aluminum nitride (space group F-43m), cleavage fracture on (110) planes, cut between atomic planes 1.54 Å apart, with Al and N outermost on both sides / PBEsol on rescaled r²SCAN geometries (remark: not checked against measurements) / Griffith work of fracture after relaxation in a 1×1 in-plane cell (both fracture surfaces together) 4.87 J m⁻² / unrelaxed cleavage energy (total for both faces) 5.97 J m⁻² / maximum traction under rigid separation (estimated at the r2SCAN peak-traction opening) 43.3 GPa
V_O–NH complex near the a-HfO2/monolayer WS2 interface, 1.1 Å into the amorphous HfO2 from interface 1 / TASK (remark: one site in one model; a metastable level in HSE06; the glass itself may hold the carrier; the same calculation in HSE06 missed its lab check) / defect level (+1/0) above the valence band edge of monolayer WS2 0.30 eV
Mo(110)-(2×1) with 0.5 ML of O in threefold hollow sites, N atom (bonded to 2 C and Hf, and to Mo of the surface; one of 2 alike) of intact adsorbed Hf(NEtMe)4, coverage 0.55 per nm² / PBEsol ΔSCF on r²SCAN+rVV10 geometries (remark: its lab check passed, but had no case like this; at best metastable, as a reacted form is lower) / N 1s core-level binding energy relative to E_F (calibrated against one experimental peak) 397.86 eV
interstitially incorporated Ir in amorphous GeS2, mean over cells' lowest sites / DD-PBE0 on r²SCAN geometries (remark: not checked against measurements; a learned potential made the glass; the guest binds to a flaw of the glass in some cells; a charge between them is left out, as it didn't stay on the guest) / (+1/+3) thermodynamic transition level above the valence band edge 0.08 eV
Al(Me-amd)(C2H5)2 adsorbed on Al-terminated Ni2Al3(10-11), Me-amd: N,N'-dimethylacetamidinate / detailed balance with unit sticking on rev-vdW-DF2 (remark: this method missed its lab check on binding energies) / log10 of the thermal desorption rate constant k_des in s⁻¹ at 200 °C -1.7 / log10 of the thermal desorption rate constant k_des in s⁻¹ at 300 °C 2.4 / log10 of the thermal desorption rate constant k_des in s⁻¹ at 400 °C 5.4
cubic zinc selenide, Ge_Zn defect, net spin 0 μB at charge +2 and 1 μB at charge +1 / DD-r²SCAN + one-dimensional multiphonon theory with HSE06 coupling (remark: from an extrapolated curve; other routes probably dominate; such values missed their lab check badly, and real capture can be far faster) / electron capture cross-section σ_n at 300 K via direct multiphonon emission, defect charge q = +2 before capture 2.8e-18 cm²
cubic indium oxide, Ir_In defect, S6-symmetric In site, charge +1, 1 unpaired electron, no free-carrier scattering, 1e20 defects/cm³ / r²SCAN + T-matrix and Boltzmann transport (remark: this method missed its lab check on dopants that give free carriers; the defect's scattering is probably a little low; leaves out scattering by the defect's spin or reorientation) / average defect scattering rate of 0.5 THz phonons from the force-constant difference alone 0.011 ns⁻¹ / average defect scattering rate of 1 THz phonons from the force-constant difference alone 0.16 ns⁻¹ / average defect scattering rate of 1.5 THz phonons from the force-constant difference alone 0.78 ns⁻¹ / average defect scattering rate of 2 THz phonons from the force-constant difference alone 2.6 ns⁻¹ / average defect scattering rate of 3 THz phonons from the force-constant difference alone 20 ns⁻¹ / average defect scattering rate of 4 THz phonons from the force-constant difference alone 34 ns⁻¹
wurtzite gallium nitride (space group P63mc), B_Ga-Ca_Ga, net spin 2 μB at charge +1 and 1 μB at charge 0 / HSE06 (remark: the same atoms are lower as another defect; such energies were too low in their lab check) / vertical emission energy for radiative electron capture at charge state +1 2.53 eV / vertical optical ionization energy, hole to the valence band, initial charge state +1 0.68 eV
conversion of HF and HfF3(NH2) to NH3 and HfF4 in an aqueous medium, undissociated molecules at 1 mol/L in pure water, no explicit solvent / ωB97M-V/SMD//B3LYP-D4 (remark: checked against only a few measurements; the continuum hydrates HF too weakly) / free energy of reaction ΔG_r (T = 25 °C) -113.7 kJ mol⁻¹ / electronic reaction energy -117.7 kJ mol⁻¹
hafnon (hafnium silicate), N_O-P_Si, charge -2 / r2SCAN / O Bader charge averaged over 3 atoms located 3.3 Å from the center of the defect -1.47 e / Hf Bader charge (one atom, 3.4 Å from the defect center) 2.71 e / O Bader charge (one atom, 3.5 Å from the defect center) -1.50 e / O Bader charge (one atom, 3.7 Å from the defect center) -1.49 e / Hf Bader charge (one atom, 4.1 Å from the defect center) 2.66 e / O Bader charge (one atom, 4.3 Å from the defect center) -1.50 e
amorphous gallium-zinc oxide (5:1 Ga:Zn), O atom (neighbours Ga at 1.86 Å (which has 5 O), Ga at 1.87 Å (3 O), Ga at 1.87 Å (4 O); 2.99 Å from the defect) at an O vacancy with one H 2.3 Å away (charge 0; as H on metal; the missing O was bonded to 3 Ga; the metals nearest to the vacant site are Ga at 1.8 Å, Ga at 2.0 Å, Ga at 2.2 Å, Ga at 3.1 Å and Zn at 3.4 Å) / LAK on r²SCAN geometries (remark: not checked against measurements; a learned potential made the glass; this form is never the stable one in HSE06) / A_iso(¹⁷O) -52.2 MHz / ¹⁷O hyperfine principal value (smallest in magnitude) -44.5 MHz / ¹⁷O hyperfine principal value (intermediate in magnitude) -44.9 MHz / ¹⁷O hyperfine coupling A_zz (largest-magnitude principal value) -67.2 MHz
(001)-oriented fluorinated monoclinic HfO2 with 7.6 bridging F per nm², then modified by 0.9 exchanges per nm² of O for 2 F, recoil ejection of HfF4 from the surface, kick along the outward normal to the group HfF4 as a whole with ligands that it shared with its neighbours, which has 3 Hf-O and 3 F-Hf bonds to the surface and whose Hf lies 1.70 Å below the highest atom, 1.06 nm² cell at 0 K, one trajectory after a recoil of 12.74 eV / r²SCAN molecular dynamics (remark: may be off, as the trajectory didn't conserve energy well) / perpendicular kinetic energy E_⊥ of HfF4 at 193.33 fs 2.00 eV / perpendicular kinetic energy E_⊥ of HfF4 at 234.68 fs 1.90 eV
Be/O co-substituted zinc-blende Al0.75Sc0.25N with cation-site Be and anion-site O fractions of 8.33% and 8.33% respectively, stress-free, one quasi-random Al32Sc12Be4N44O4 cell / LDA (remark: not checked against measurements) / relative energy with respect to the wurtzite phase 91.5 meV per formula unit
amorphous InGaZnO4, In atom (bonded to 6 O; 3.70 Å from the defect) at an O vacancy holding one H (charge -1; as H on metal; the missing O was bonded to 2 In and 2 Zn; nearest metals Zn at 1.8 Å, Zn at 2.0 Å, In at 2.1 Å, In at 2.6 Å and Zn at 3.8 Å) / r2SCAN (remark: such values missed their lab check, which had only other elements; a learned potential made the glass; it may ionize in a larger cell; metals trap two of the electrons, and in HSE06 such forms are almost never as stable as charge +1) / QCC C_Q for In-115 -95 MHz / electric field gradient asymmetry parameter 0.51
the aqueous cleavage of the Si-Si bond of SiH3-SiH3 (a cluster model of silicon) by HF2⁻, 6 further explicit waters, etchant at 1 mol/L, an alternative to the lowest path found, associative path / r²SCAN-D4/SMD//B3LYP-D4 (remark: this method missed its lab check) / overall free-energy barrier ΔG‡ (25 °C, largest climb from the reactants or any earlier minimum) 102.3 kJ mol⁻¹
the aqueous oxidation of the Si-Sb bond of SiH2(OH)-SbH2 (a cluster model of antimony-doped silicon) by HO2⁻, 3 further explicit waters, etchant at 1 mol/L, multistep oxidation / ωB97M-V/C-PCM//B3LYP-D4 (remark: this method missed its lab check; the change with temperature is unreliable) / log10 k (Eyring, per bond, k in s⁻¹, 80 °C, 1 M etchant) 4.5